Calculated properties

Compound & Space group & Theory & Remark & Lowest optical phonon at the zone centre (negative if imaginary) [cm⁻¹] \\
\hline
ordered W0.5Mo0.5Ge & P-6m2 & PBEsol & - & 159.8 \\
AlPS4 & C2/m & rVV10 & - & 78.74 \\
TiAl8 & I4/mmm & EAM (force field) & - & 171.5 \\
W4Mo3 & R3m & PET-OMat-S (machine-learned potential) & - & 134.1 \\
ZrZn2Sb & I-4m2 & PBEsol & - & 81.06 \\
ordered AlP0.8As0.2 & Cm & PBEsol & - & 92.27 \\
CaThI6 & C2/m & MACE-MPA-0+D3(BJ) (machine-learned potential) & - & 26.95 \\
ScZnIn & P63mc & PBEsol & - & 91.73 \\
RhNi4Cu4 & I4/mmm & PET-OMat-S (machine-learned potential) & - & 144.3 \\
PtNi2Si4 & R-3m & PBEsol & - & 74.51 \\
Au3Ag2 & I4/mmm & PBEsol & - & 50.19 \\
La3Pd2Sn4 & C2/m & PBEsol & - & 35.09 \\
AcZn2VN4 & I-42m & SevenNet-0 (machine-learned potential) & - & 103.1 \\
CsLiCdO2 & P-1 & PBEsol & doubtful: it relaxed to a cell whose proportions differ from the given one's by over 8% & 42.21 \\
ordered GaP0.6As0.4 & Imm2 & MACE-MPA-0 (machine-learned potential) & - & 70.97 \\
MnRh2Al3 & P4/mmm & PBEsol & - & 124.0 \\
ZrCoPt2 & I4/mmm & SevenNet-l3i5 (machine-learned potential) & - & 100.5 \\
Pt6Ga8Ge & R-3 & PET-OMAD-S (machine-learned potential) & - & 62.95 \\
VGeO4 & I41md & CHGNet 0.3.0 (machine-learned potential) & - & 110.5 \\
Ti2Ni2Sn & P42/mnm & MACE-MPA-0 (machine-learned potential) & - & 83.00 \\
Ba2Pt6GaAs & R-3m & PET-OMat-S (machine-learned potential) & - & 41.83 \\
Mg2MnNi3 & P63/mmc & r²SCAN & - & 107.2 \\
In3AsS3 & Cm & PBEsol & - & 26.88 \\
Al2BPAs2 & P3m1 & r²SCAN & - & 70.41 \\
RbKPt2O4 & Amm2 & MACE-MPA-0 (machine-learned potential) & - & 56.81 \\
IrNiSi & F-43m & PET-OMat-S (machine-learned potential) & - & 219.7 \\
MgBe2Te3 & Cc & PBEsol & - & 53.44 \\
HfTaSi & P4/nmm & PET-MAD-S 1.6 (machine-learned potential) & - & 96.09 \\
Cd3ZnS3Te & P3m1 & PBEsol & - & 23.33 \\
LaZnSi & P63/mmc & PBEsol & - & 101.8 \\
Sc3PdNi2 & P4/mmm & PET-OMat-S (machine-learned potential) & - & 80.70 \\
RhCo4Al5 & P4/mmm & PBEsol & - & 98.79 \\